Simulation summary

Task: estimate the LDA result for the neutral zirconium self-interstitial (Zr_i) in YZrP2 (R-3m) (28 atoms/cell).
Answer: DOS near EF (about ±0.4 eV) 0.399 states/eV per atom

Q: What does AM05 give for Cs2P3 (Fmmm)?
A: The E_form is -0.48 eV per atom.

Task: estimate the MS-PBEl result for the (001) surface of Ca4IrPt (C2/c) (5.2 Å film) (remark: doubtful: it includes the strain energy of another functional's geometry).
Answer: specific surface energy 0.46 J m-2

Task: estimate the vdW-DF result for a molybdenum-on-nickel substitution (Mo_Ni) in hexagonal perovskite BaNiO3 (substituted fraction x = 1/6).
Answer: net magnetic moment of the simulation cell (spin only) 2 Bohr magnetons and largest single-site spin moment (m_max) 0.636 Bohr magnetons

Task: estimate the HSE06 result for neutral germanium on the tin site (Ge_Sn) (next to 2 C) in Sn2Si6C5Ge3 (Pm) (32 atoms/cell).
Answer: DOS near EF (about ±0.4 eV) 0.122 states/eV per atom

Task: estimate the PBEsol result for the (010) surface of Ca4AuAgN2 (Amm2) (7.0 Å thick film).
Answer: electron affinity (EA) 3.20 eV

Task: estimate the r2SCAN-L result for an iridium-on-tantalum substitution (Ir_Ta) in M-type GdTaO4 (C2/c) (substituted fraction x = 1/4).
Answer: largest single-site spin moment (m_max) 6.742 Bohr magnetons

Q: What does LDA give for the (110) surface of Nb5Ir4Pd (P4/mmm) (6.0 Å film)?
A: The calculated E_gap is 0.00 eV.

Task: estimate the r2SCAN result for a copper-on-aluminum substitution (Cu_Al) in MoSi2-type Au2Al (substituted fraction x = 1/9).
Answer: substitution energy E_sub 0.84 eV

Q: What does r2SCAN0 give for a neutral arsenic vacancy (V_As) in Cs4Au2AsBi (Amm2) (32 atoms/cell)?
A: The largest single-site spin moment (m_max) is 0.028 Bohr magnetons.

Task: estimate the HSE03 result for a 2D sheet of ordered SnS0.25Se1.75 (Cm) (layer number N = 1) (remark: doubtful).
Answer: electron affinity (EA) 5.11 eV

Task: estimate the HSEsol result for the (010) surface of ordered RbAuSe0.5Te0.5 (Amm2) (10.5 Å thick film) (remark: doubtful: the cells may differ in a second way, such as a distortion that only some of them made, so their differences needn't come from the stated change).
Answer: E_vac − E_VBM 4.73 eV

Q: What does r2SCAN+SOC give for the (100) surface of LaZnSi (I-4m2) (6.3 Å thick film) (remark: doubtful: it includes the strain energy of another functional's geometry)?
A: The specific surface energy is 1.33 J m-2.

Q: What does MACE-MPA-0 (machine-learned potential) give for MnFe3Co3 (R3m) (remark: without LO-TO splitting)?
A: The highest-frequency Γ mode without LO–TO splitting is 219 cm^-1.

Q: What does HSE06 give for the neutral cadmium self-interstitial (Cd_i) in ordered Cd0.5Zn0.5Se0.5Te0.5 (R3m) (28 atoms/cell)?
A: The calculated largest energy gap near the Fermi level is 1.242 eV and the calculated occupied-unoccupied gap is 1.242 eV.

Q: What does r2SCAN give for a nitrogen-on-oxygen substitution (N_O) (next to 1 Cd and 3 Zn) in ordered Cd0.2Zn0.8O (I-4) (substituted fraction x = 1/15)?
A: The net magnetic moment of the simulation cell (spin only) is 1 Bohr magnetons and the largest single-site spin moment (m_max) is 0.538 Bohr magnetons.